Computed values

Pd in place of one Ru atom 0.3 Å below the Ru(10-11) surface by RPBE on rescaled rev-vdW-DF2 geometries (remark: the same calculation in rev-vdW-DF2 missed its lab check on pure metals) → E_f(Pd_Ru) with respect to solid Pd and Ru -0.32 eV, E_seg (vs. equivalent site 4.4 Å deep, negative when this site is preferred) -0.86 eV
alpha-GaN, Mn_Ga–V_N complex, charge 0, spin 5/2, about Cs symmetry, nucleus: Ga with 4 N at 1.94 to 1.97 Å, 5.13 Å from the atom with the most spin by r2SCAN on HSE06 geometries (remark: the isotropic part lacks core polarization; in a test radical the isotropic part was over 25% off the all-electron value) → ⁶⁹Ga isotropic hyperfine coupling 6.44 MHz, dipolar hyperfine coupling T(⁶⁹Ga) (A∥ = A_iso + 2T) 0.62 MHz
SiGe (F-43m) with Se on 6.25% of the Ge sites (1.5×10²¹ cm⁻³), ordered alloy, periodic array of neutral dopants, at the undoped r2SCAN lattice, no spin-orbit coupling by DFT (r2SCAN) (remark: not checked against measurements; its carriers are neither clearly free nor bound) → theoretical mean energy of the in-gap dopant band (VBM = 0) 0.86 eV, theoretical bottom of the impurity band in the band gap, measured from the valence band maximum 0.34 eV, theoretical high-energy edge of the impurity band in the forbidden gap, measured from the top of the valence band 1.08 eV, occupied fraction of the impurity-derived gap states 97 %, Se contribution to the impurity band in the band gap 14 %, contribution of the atoms neighboring Se to the in-gap impurity band 37 %
free-standing rutile (P42/mnm) TiO₂(110) slab with 6 cation layers, p(2×1), clean surfaces, 1 Hf on Ti sites per 38 Å², dopants one cation layer below the surface by r2SCAN+rVV10 (remark: not checked against measurements) → solution energy (taking up monoclinic HfO2 and giving off rutile TiO2) 0.547 eV per Hf, change in vacuum-level discontinuity on dopant incorporation (surface near the dopants minus remote surface) 0.28 eV
Br loss from SiBr₃Cl* to give SiBr₂Cl* and Br* on the Si-terminated (10-11) facet of hexagonal-phase MoSi₂ by rev-vdW-DF2 (remark: not checked against measurements; the surface itself rearranges) → reaction energy relative to isolated adsorbed species, without coadsorbate interactions -1.04 eV
gaseous TiCp(OH)3 by ωB97X-D3(BJ) → dipole moment μ 2.14 D
a-InZnO (In:Zn = 2:1), H atom (neighbours In at 1.87 Å (which has 5 O), In at 1.94 Å (5 O); nearest O at 2.45 and 2.67 Å) at an O vacancy holding two H (charge +2; as one H on metal and a hydroxyl; the missing O was bonded to 4 In; nearest metals In at 1.9 Å, In at 2.0 Å, In at 2.4 Å, In at 2.6 Å and In at 3.3 Å) by DFT (r2SCAN) (remark: such values missed their lab check, which had only other elements; a learned potential made the glass; includes a lasting rearrangement of the glass) → C_Q(²H) 0.061 MHz, ηQ 0.15
β-Si₃N₄(0001) with surface densities of 6.0 nm⁻² for OH and 6.0 nm⁻² for NH, band of the O-H stretch of hydrogen-bonded OH bonded to Si (2 modes per cell) at the reacting site before the step O-H* + SiMe3(NMe2) → O-SiMe3* + HNMe2, lateral cell size 1.5 nm² by DFT (PBEsol) (remark: not checked against measurements; rough, from few k-points) → in-plane IR intensity per cell (x + y) 2500 km/mol
alpha-quartz SiO₂ in P3₂21, No. 154, Fᵢ defect, net spin moment: 0 μB for charge +1, 1 μB for charge 0, metastable defect configuration for charge +1 by DD-r2SCAN (remark: the same atoms are lower as another defect; from an extrapolated curve; such values missed their lab check) → lattice relaxation energy in charge state +1, starting from the relaxed structure of charge state 0 4.43 eV
orthorhombic Hf0.5Zr0.5O2 between TiN(111) electrodes with 5.6 more O per nm², Cl on O's site (1.5 Å into the orthorhombic Hf0.5Zr0.5O2 from the electrode's outer plane that the polarization points towards; nearest its centre are Cl at 0.0 Å, Ti at 2.4 Å and Hf at 2.4 Å) in a stack by PBEsol on r2SCAN geometries (remark: atoms' shifts narrowly missed their lab check; one small model of the interface; the oxide has a head-to-head domain wall) → initial-state contribution to the defect-induced O 1s binding-energy shift of an atom 2.8 Å from the defect's center -0.08 eV, initial-state contribution to the defect-induced O 1s binding-energy shift of an atom 2.9 Å from the defect's center 0.12 eV, initial-state contribution to the defect-induced O 1s binding-energy shift of an atom 3.0 Å from the defect's center 0.07 eV, initial-state contribution to the defect-induced N 1s binding-energy shift of an atom 3.0 Å from the defect's center -0.03 eV, initial-state contribution to the defect-induced O 1s binding-energy shift of an atom 3.1 Å from the defect's center 0.03 eV, initial-state contribution to the defect-induced N 1s binding-energy shift of an atom 3.1 Å from the defect's center 0.06 eV
cubic CdTe, As_Te–Cl_Te complex, charge 0, atom: Cl with 3 Cd at 2.76 to 2.80 Å, part of the defect by DFT (r2SCAN) → ground-state q_Bader(Cl) -0.69 e
elementary step cyclo[CH(SiI₂)CHCHCHCH]* → cyclo[CH(SiI)CHCHCHCH]* + I* on Si-terminated C49 TiSi₂(021), axes a < c < b by harmonic transition-state theory on optB88-vdW//rev-vdW-DF2 (remark: the same calculation in rev-vdW-DF2 missed its lab check on barriers) → 200 °C forward rate constant, log10(k/s⁻¹) 13.0, 300 °C forward rate constant, log10(k/s⁻¹) 13.0, 400 °C forward rate constant, log10(k/s⁻¹) 13.1, log10 of the backward rate constant in site⁻¹ s⁻¹ at 300 °C and unit coverages 3.6